Compound	Space group	System	Functional	Remark	Result
Hf1 O4 Zr1	Pc, monoclinic	pair made of scandium replacing hafnium and an interstitial hydrogen atom, polar orthorhombic phase, Hf and Zr in alternate (001) planes, charge +1, spin 1/2, about C1 symmetry, nucleus: O with 2 Zr at 2.04 to 2.14 Å and 1 Hf at 2.15 Å, 2.77 Å from the atom with the most spin	PBEsol on HSE06 geometries	-	isotropic ¹⁷O hyperfine constant A_iso -3.28 MHz; ¹⁷O anisotropic hfi parameter (A∥ − a)/2 -4.52 MHz; oxygen-17 quadrupole coupling constant (QCC) 1.85 MHz; site spin magnetisation (Voronoi-cell integration) 0.027 electrons
monoclinic ZrO2	P21/c	F on O's site next to Ge on Zr's site, charge 0, spin 1/2, on the O site with 3 Zr at a mean 2.09 Å, about C1 symmetry, nucleus: O with 1 Ge at 1.83 Å and 2 Zr at 2.07 to 2.17 Å, 1.83 Å from the atom with the most spin	DD-PBE0 on HSE06 geometries	this charge is never the stable one	isotropic ¹⁷O hyperfine constant A_iso -43.6 MHz; ¹⁷O anisotropic hfi parameter (A∥ − a)/2 -11.8 MHz; oxygen-17 quadrupole coupling constant (QCC) -3.97 MHz; site spin magnetisation (Voronoi-cell integration) 0.069 electrons
α-Al₂O₃	R3̄c, rhombohedral	platinum replacing aluminum, charge -2, spin 1/2, about C1 symmetry, nucleus: O with 3 Al at 1.76 to 1.89 Å and 1 Pt at 2.02 Å, 2.02 Å from the atom with the most spin	DD-PBE0 on HSE06 geometries	this charge is never the stable one	isotropic ¹⁷O hyperfine constant A_iso -7.06 MHz; ¹⁷O anisotropic hfi parameter (A∥ − a)/2 -5.98 MHz; oxygen-17 quadrupole coupling constant (QCC) 1.71 MHz; site spin magnetisation (Voronoi-cell integration) 0.036 electrons
tetragonal SrTiO3	I4/mcm	Re on Ti's site, charge +2, spin 1/2, about C1 symmetry, nucleus: O with 1 Re at 1.84 Å, 1 Ti at 2.18 Å and 2 Sr at 2.75 Å, 1.84 Å from the atom with the most spin	DD-PBE0 on HSE06 geometries	some of the distortion may be the host's own	isotropic ¹⁷O hyperfine constant A_iso 1.55 MHz; ¹⁷O anisotropic hfi parameter (A∥ − a)/2 -1.72 MHz; oxygen-17 quadrupole coupling constant (QCC) -0.66 MHz; site spin magnetisation (Voronoi-cell integration) -0.015 electrons
monoclinic HfO₂	P2₁/c, monoclinic	pair made of lanthanum replacing hafnium and an interstitial copper atom, charge +1, spin 1/2, about C1 symmetry, nucleus: O with 1 Cu at 1.91 Å, 2 Hf at 2.14 to 2.15 Å and 1 La at 2.42 Å, 1.91 Å from the atom with the most spin	r²SCAN on HSE06 geometries	in a test radical the isotropic part was over 25% off the all-electron value	isotropic ¹⁷O hyperfine constant A_iso -33.6 MHz; ¹⁷O anisotropic hfi parameter (A∥ − a)/2 -18.4 MHz
α-quartz GeO₂	P3₁21, trigonal	pair made of aluminum replacing germanium and yttrium replacing germanium, charge -1, spin 1/2, about C1 symmetry, nucleus: O with 1 Al at 1.81 Å and 1 Y at 2.22 Å, with the most spin	HSE	-	isotropic ¹⁷O hyperfine constant A_iso -38.4 MHz; ¹⁷O anisotropic hfi parameter (A∥ − a)/2 -129 MHz; oxygen-17 quadrupole coupling constant (QCC) -15.9 MHz; asymmetry parameter of the electric-field-gradient (EFG) tensor 0.17; site spin magnetisation (Voronoi-cell integration) 0.896 electrons; s-orbital spin population in the atom's PAW sphere 0.011 electrons
hafnon (HfSiO₄)	-	iron replacing hafnium, charge 0, spin 3, about C1 symmetry, nucleus: O with 1 Si at 1.64 Å, 1 Fe at 2.11 Å and 1 Hf at 2.24 Å, 2.11 Å from the atom with the most spin	PBEsol on HSE06 geometries	the ground state is unsure; not a gapped ground state in this method	isotropic ¹⁷O hyperfine constant A_iso -11.1 MHz; ¹⁷O anisotropic hfi parameter (A∥ − a)/2 -1.40 MHz; oxygen-17 quadrupole coupling constant (QCC) 3.63 MHz; site spin magnetisation (Voronoi-cell integration) 0.117 electrons
alpha-quartz SiO2	P3221	C on Si's site next to Hf on Si's site, charge +1, spin 1/2, about C1 symmetry, nucleus: O with 1 Si at 1.68 Å, with the most spin	HSE	-	isotropic ¹⁷O hyperfine constant A_iso -42.9 MHz; ¹⁷O anisotropic hfi parameter (A∥ − a)/2 -134 MHz; oxygen-17 quadrupole coupling constant (QCC) -15.4 MHz; asymmetry parameter of the electric-field-gradient (EFG) tensor 0.50; site spin magnetisation (Voronoi-cell integration) 0.909 electrons; s-orbital spin population in the atom's PAW sphere 0.012 electrons
wurtzite ZnO	-	molybdenum replacing zinc, charge +3, spin 1/2, about Cs symmetry, nucleus: O with 1 Mo at 1.86 Å and 3 Zn at 2.10 to 2.20 Å, 1.86 Å from the atom with the most spin, mean of 2 alike	DD-PBE0 on HSE06 geometries	-	isotropic ¹⁷O hyperfine constant A_iso -1.87 MHz; ¹⁷O anisotropic hfi parameter (A∥ − a)/2 -9.63 MHz; oxygen-17 quadrupole coupling constant (QCC) 2.76 MHz; site spin magnetisation (Voronoi-cell integration) 0.051 electrons
B1 MgO	-	pair made of lithium replacing magnesium and lithium replacing magnesium, charge -1, spin 1/2, about C2v symmetry, nucleus: O with 4 Mg at 2.04 to 2.06 Å and 2 Li at 2.10 to 2.11 Å, 3.12 Å from the atom with the most spin	DD-PBE0 on HSE06 geometries	HSE06, which gave the structure, may spread the hole too far	isotropic ¹⁷O hyperfine constant A_iso -7.18 MHz; ¹⁷O anisotropic hfi parameter (A∥ − a)/2 -7.80 MHz; oxygen-17 quadrupole coupling constant (QCC) -0.88 MHz; site spin magnetisation (Voronoi-cell integration) 0.045 electrons
rutile SnO2	P42/mnm	Zn on Sn's site, charge +2, spin 2, about C2v symmetry, nucleus: O with 2 Sn at 2.16 Å and 1 Zn at 2.33 Å, with the most spin, mean of 2 alike	HSE	a lower, rearranged state exists	isotropic ¹⁷O hyperfine constant A_iso -12.2 MHz; ¹⁷O anisotropic hfi parameter (A∥ − a)/2 -33.8 MHz; oxygen-17 quadrupole coupling constant (QCC) -14.3 MHz; asymmetry parameter of the electric-field-gradient (EFG) tensor 0.35; site spin magnetisation (Voronoi-cell integration) 0.936 electrons; s-orbital spin population in the atom's PAW sphere 0.013 electrons
beta-Ga₂O₃	-	pair made of sulfur replacing oxygen and zinc replacing gallium, charge 0, spin 1/2, on the Ga site with 4 O at a mean 1.84 Å and the O site with 3 Ga at a mean 1.91 Å, about Cs symmetry, nucleus: O with 3 Ga at 1.84 to 1.95 Å, 2.89 Å from the atom with the most spin, mean of 2 alike	r²SCAN on HSE06 geometries	this charge is never the stable one; in a test radical the isotropic part was over 25% off the all-electron value	isotropic ¹⁷O hyperfine constant A_iso -14.8 MHz; ¹⁷O anisotropic hfi parameter (A∥ − a)/2 -8.26 MHz
bixbyite In₂O₃	Ia3̄, cubic	pair made of magnesium replacing indium and zirconium replacing indium, charge +1, spin 1/2, on the In site with 6 O at a mean 2.18 Å and the In site with 6 O at a mean 2.19 Å, about C1 symmetry, nucleus: O with 1 Mg at 2.19 Å and 2 In at 2.19 to 2.29 Å, with the most spin	r²SCAN on HSE06 geometries	in a test radical the isotropic part was over 25% off the all-electron value	isotropic ¹⁷O hyperfine constant A_iso -80.6 MHz; ¹⁷O anisotropic hfi parameter (A∥ − a)/2 -100 MHz
bixbyite Y₂O₃	-	pair made of hafnium replacing yttrium and an interstitial hydrogen atom, charge +1, spin 1/2, on the Y site with 6 O at a mean 2.28 Å, about C1 symmetry, nucleus: O with 4 Y at 2.26 to 2.33 Å and 1 H at 2.42 Å, 2.42 Å from the atom with the most spin	PBEsol on HSE06 geometries	this charge is never the stable one	isotropic ¹⁷O hyperfine constant A_iso -15.3 MHz; ¹⁷O anisotropic hfi parameter (A∥ − a)/2 -14.3 MHz; oxygen-17 quadrupole coupling constant (QCC) -1.28 MHz; site spin magnetisation (Voronoi-cell integration) 0.091 electrons
anatase TiO₂	I4₁/amd, tetragonal	chromium replacing titanium, charge +1, spin 1/2, about Cs symmetry, nucleus: O with 2 Ti at 1.93 to 1.96 Å and 1 Cr at 1.98 Å, 1.98 Å from the atom with the most spin	r²SCAN on HSE06 geometries	in a test radical the isotropic part was over 25% off the all-electron value	isotropic ¹⁷O hyperfine constant A_iso 1.76 MHz; ¹⁷O anisotropic hfi parameter (A∥ − a)/2 1.92 MHz